Q: What does r2SCAN + SOC give for SnTl₂Rb₂Br₆ (C2/m)?
A: The valence spin splitting is 0.00 meV, the valence spin splitting coefficient α is 0.00 eV Å, the conduction spin splitting is 0.00 meV and the conduction spin splitting coefficient α is 0.00 eV Å.

Q: What does r2SCAN + SOC give for Rb2CaZn2O4 (C2/m)?
A: The valence spin splitting is 0.00 meV, the valence spin splitting coefficient α is 0.00 eV Å, the conduction spin splitting is 0.00 meV and the conduction spin splitting coefficient α is 0.00 eV Å.

Q: What does r2SCAN + SOC give for C₁₃HF₉N₂ (P-1)?
A: The valence spin splitting is 0.00 meV, the valence spin splitting coefficient α is 0.00 eV Å, the conduction spin splitting is 0.00 meV and the conduction spin splitting coefficient α is 0.00 eV Å.

Task: estimate the r2SCAN + SOC result for Ga₄La₂Ba₆O₁₅ (Cc).
Answer: valence spin splitting 0.00 meV and conduction spin splitting 0.00 meV

Task: estimate the r2SCAN + SOC result for MgAl6O10 (Cm).
Answer: valence spin splitting 0.00 meV and conduction spin splitting 0.00 meV

Q: What does r2SCAN + SOC give for Bi₂SrBa₂ (Ibam)?
A: The valence spin splitting is 0.00 meV, the valence spin splitting coefficient α is 0.00 eV Å, the conduction spin splitting is 0.00 meV and the conduction spin splitting coefficient α is 0.00 eV Å.

Q: What does r2SCAN + SOC give for Nb₄Ag₂O₁₁ (R-3c)?
A: The valence spin splitting is 0.00 meV, the valence spin splitting coefficient α is 0.00 eV Å, the conduction spin splitting is 0.00 meV and the conduction spin splitting coefficient α is 0.00 eV Å.

Q: What does r2SCAN + SOC give for Rb2SnIBr5 (I4mm)?
A: The valence spin splitting is 0.00 meV, the valence spin splitting coefficient α is 0.06 eV Å, the conduction spin splitting is 0.00 meV and the conduction spin splitting coefficient α is 0.12 eV Å.

Task: estimate the r2SCAN + SOC result for K₃AsBr₆ (P2₁/c).
Answer: valence spin splitting 0.00 meV, valence spin splitting coefficient α 0.00 eV Å, conduction spin splitting 0.00 meV and conduction spin splitting coefficient α 0.00 eV Å

Task: estimate the r2SCAN + SOC result for C6H14N8O10S (C2/c).
Answer: valence spin splitting 0.00 meV, valence spin splitting coefficient α 0.00 eV Å, conduction spin splitting 0.00 meV and conduction spin splitting coefficient α 0.00 eV Å

Task: estimate the r2SCAN + SOC result for AlAgBr₃Cl (P1).
Answer: valence spin splitting 8 meV, valence spin splitting coefficient α 0.10 eV Å and conduction spin splitting 0.00 meV

Task: estimate the r2SCAN + SOC result for SiO2 (Ama2).
Answer: valence spin splitting 0.00 meV and conduction spin splitting 0.00 meV

Task: estimate the r2SCAN + SOC result for VFrS₂ (C2/c).
Answer: valence spin splitting 0.00 meV, valence spin splitting coefficient α 0.00 eV Å, conduction spin splitting 0.00 meV and conduction spin splitting coefficient α 0.00 eV Å

Q: What does r2SCAN + SOC give for HfYSbO₆ (P-31c)?
A: The valence spin splitting is 0.00 meV, the valence spin splitting coefficient α is 0.00 eV Å, the conduction spin splitting is 0.00 meV and the conduction spin splitting coefficient α is 0.00 eV Å.

Q: What does r2SCAN + SOC give for TiLa₂N₃H (Immm)?
A: The valence spin splitting is 0.00 meV, the valence spin splitting coefficient α is 0.00 eV Å, the conduction spin splitting is 0.00 meV and the conduction spin splitting coefficient α is 0.00 eV Å.

Q: What does r2SCAN + SOC give for ScBiRb₂Te₄ (P2/m)?
A: The valence spin splitting is 0.00 meV, the valence spin splitting coefficient α is 0.00 eV Å, the conduction spin splitting is 0.00 meV and the conduction spin splitting coefficient α is 0.00 eV Å.

Task: estimate the r2SCAN + SOC result for Li₄CaB₂O₆ (Pnnm).
Answer: valence spin splitting 0.00 meV, valence spin splitting coefficient α 0.00 eV Å, conduction spin splitting 0.00 meV and conduction spin splitting coefficient α 0.00 eV Å

Q: What does r2SCAN + SOC give for CuCs₂H₃ (P6₃/mmc)?
A: The valence spin splitting is 0.00 meV, the valence spin splitting coefficient α is 0.00 eV Å, the conduction spin splitting is 0.00 meV and the conduction spin splitting coefficient α is 0.00 eV Å.

Q: What does r2SCAN + SOC give for double perovskite NbScBa₂O₆?
A: The valence spin splitting is 0.00 meV, the valence spin splitting coefficient α is 0.00 eV Å, the conduction split off energy is 0.066 eV, the conduction spin splitting is 0.00 meV and the conduction spin splitting coefficient α is 0.00 eV Å.

Task: estimate the r2SCAN + SOC result for Hg₃RbBr₇ (C2/m).
Answer: valence spin splitting 0.00 meV, valence spin splitting coefficient α 0.00 eV Å, conduction spin splitting 0.00 meV and conduction spin splitting coefficient α 0.00 eV Å

Q: What does r2SCAN + SOC give for C₂₄H₃₂Br₂N₄O₆ (P-1)?
A: The valence spin splitting is 0.00 meV, the valence spin splitting coefficient α is 0.00 eV Å, the conduction spin splitting is 0.00 meV and the conduction spin splitting coefficient α is 0.00 eV Å.

Q: What does r2SCAN + SOC give for AuK₃Se₁₃ (P2/c)?
A: The valence spin splitting is 0.00 meV, the valence spin splitting coefficient α is 0.00 eV Å, the conduction spin splitting is 0.00 meV and the conduction spin splitting coefficient α is 0.00 eV Å.

Q: What does r2SCAN + SOC give for C₁₈H₁₀Br₂N₂O₂S (C2/c)?
A: The valence spin splitting is 0.00 meV, the valence spin splitting coefficient α is 0.00 eV Å, the conduction spin splitting is 0.00 meV and the conduction spin splitting coefficient α is 0.00 eV Å.

Task: estimate the r2SCAN + SOC result for C₁₂H₈P₈ (P-1).
Answer: valence spin splitting 0.00 meV, valence spin splitting coefficient α 0.00 eV Å, conduction spin splitting 0.00 meV and conduction spin splitting coefficient α 0.00 eV Å